Computed values

PBEsol predicts that ordered AlP0.75As0.25 (R3m, no. 160) has a formation energy from the elements of -0.53 eV per atom.
PBE predicts that δ-molybdenum mononitride (P6_3mc, no. 186) has a density of electronic states g(E) within roughly 0.4 eV on either side of the Fermi level of 0.409 states/eV per atom.
PBEsol gives a neutral Hf vacancy (8-fold site) in Hf3TiO8 (I-42m) (24-atom cell) an average outward movement of the atoms coordinating the defect site of 0.206 angstrom and a maximum displacement of a host atom from its unrelaxed position of 0.355 angstrom.
SevenNet-0 (machine-learned potential) predicts that a neutral Na-site vacancy (11-fold site) in Na6GeSe (P-6m2, no. 187) (24-atom supercell, referenced to the pure elements) has a formation enthalpy of 0.30 eV.